Calculated properties

## LiPd2Sn (Fm-3m), (110) surface, 4.4 Å film
GGA-PBEsol results
density of electronic states g(E) within roughly 0.2 eV on either side of the Fermi level: 0.434 states/eV per atom